r2SCAN+rVV10 run on tetragonal PbTiO3 with Nb replacing Ti at a head-to-tail 90° (101) domain wall, defect of charge +1 located at (0.5, 0.5, 0.5) in the paraelectric parent cell, one per 89 Å² of wall area (remark: not checked against measurements; a lower bound) finished: ΔE‡ for motion of the undefected domain wall, same area of wall = 0.043 eV
LDA on r2SCAN+rVV10 geometries run on N substituting for O at the 180° domain wall on (010) in ferroelectric orthorhombic (Pca2_1) HfO2, with the tetragonal pattern reversed and the polar layers in register, which is locally Pbca, charge -1, defect at (0.25, 0.75, 0.25) of the non-polar parent's cell, 3-fold O site, one defect per 53 Å² of wall, wall moving with oxygen staying in its cation tetrahedron (remark: not checked against measurements) finished: ΔE‡ for motion of the undefected domain wall, same area of wall = 1.975 eV
LDA on r2SCAN+rVV10 geometries run on W-for-Ti substitution at the (100) 180° domain wall of tetragonal BaTiO3, under SrTiO3 epitaxial constraint on a and b, charge state +2, defect at (0.5, 0.5, 0.5) in paraelectric-cell coordinates, wall area per defect 65 Å², wall advancing as a flat plane (remark: not checked against measurements; may not be converged with the cell's length) finished: ΔE‡ for motion of the undefected domain wall, same area of wall = 0.350 eV
r2SCAN+rVV10 run on Al substituting for Hf paired with an O vacancy at the 180° domain wall on (010) in polar orthorhombic (Pca2₁) Hf0.5Zr0.5O2, tetragonal displacement pattern kept, polar layers unshifted, cations ordered on alternate (001) planes, +1 charge state, defect at (x, y, z) = (0, 0, 0) and (0.25, -0.25, -0.25) of the nonpolar parent cell, 3-fold O site, areal defect density 1/(53 Å²) on the wall, which moves with no O leaving its cation tetrahedron (remark: not checked against measurements) finished: ΔE‡ for motion of the undefected domain wall, same area of wall = 0.141 eV
r2SCAN on r2SCAN+rVV10 geometries run on 180° domain wall on (21-30) in wurtzite-type AlN containing a N vacancy, inversion domain boundary (IDB*) stepping via migration of its kinks, kink spacing 2½ cells, -2% biaxial strain normal to the polar axis, q = +1, 81 Å² of wall per defect (remark: not checked against measurements) finished: ΔE‡ for motion of the undefected domain wall, same area of wall = 1.248 eV
r2SCAN on r2SCAN+rVV10 geometries run on W substituting for Hf at the 180° domain wall on (100) in ferroelectric orthorhombic (Pca2_1) Hf0.5Zr0.5O2, with the tetragonal pattern reversed and the polar layers in register, cations ordered in planes that alternate along c, charge +2, defect at (0, 0, 0) of the non-polar parent's cell, one defect per 51 Å² of wall, wall moving with oxygen crossing the cation plane (remark: not checked against measurements) finished: ΔE‡ for motion of the undefected domain wall, same area of wall = 0.105 eV
PBEsol on r2SCAN+rVV10 geometries run on Sr in place of Hf paired with a vacancy of O at the 180° domain wall on (010) in polar orthorhombic (Pca21) HfO2, with the tetragonal pattern kept and the polar layers in register, charge 0, defect at (0, 0, 0) and (0.25, -0.25, -0.25) of the non-polar parent's cell, 3-fold O site, one defect per 53 Å² of wall, wall moving with oxygen staying in its cation tetrahedron (remark: not checked against measurements) finished: ΔE‡ for motion of the undefected domain wall, same area of wall = 0.234 eV
LDA on r2SCAN+rVV10 geometries run on Mo in place of Nb at the 180° domain wall on (11-20) in R3c LiNbO3, the Y wall, charge +1, defect at (0.5, 0.5, 0.5) of the non-polar parent's rhombohedral cell, one defect per 82 Å² of wall (remark: not checked against measurements) finished: ΔE‡ for motion of the undefected domain wall, same area of wall = 0.141 eV
r2SCAN on r2SCAN+rVV10 geometries run on La in place of Hf paired with a vacancy of O at the 180° domain wall on (100) in polar orthorhombic (Pca21) Hf0.5Zr0.5O2, with the tetragonal pattern reversed and the polar layers in register, cations ordered in planes that alternate along c, charge +1, defect at (0, 0, 0) and (0.25, -0.25, 0.25) of the non-polar parent's cell, 3-fold O site, one defect per 51 Å² of wall, wall moving with oxygen crossing the cation plane (remark: not checked against measurements) finished: ΔE‡ for motion of the undefected domain wall, same area of wall = 0.105 eV
LDA on r2SCAN+rVV10 geometries run on proton bound to O at the 180° domain wall on (100) in tetragonal BaTiO3, under SrTiO3 epitaxial constraint on a and b, charge state +1, defect at (0.5, 0, 0.5) in paraelectric-cell coordinates, wall area per defect 65 Å², wall advancing as a flat plane (remark: not checked against measurements; may not be converged with the cell's length) finished: ΔE‡ for motion of the undefected domain wall, same area of wall = 0.350 eV
r2SCAN on r2SCAN+rVV10 geometries run on La substituting for Hf at the 180° domain wall on (010) in ferroelectric orthorhombic (Pca2_1) HfO2, tetragonal mode in antiphase across the wall, in-register polar layers (Pbca-like), -1 charge state, defect position (0, 0, 0) in nonpolar parent cell units, one defect every 53 Å² of wall, wall motion via oxygen crossing the cation layer (remark: not checked against measurements) finished: ΔE‡ for motion of the undefected domain wall, same area of wall = 0.856 eV
r2SCAN on r2SCAN+rVV10 geometries run on Mg in place of Ga at the 180° domain wall on (10-10) in wurtzite GaN, the zigzag inversion boundary IDB*, charge -1, one defect per 197 Å² of wall, wall moving held flat (remark: not checked against measurements) finished: ΔE‡ for motion of the undefected domain wall, same area of wall = 6.649 eV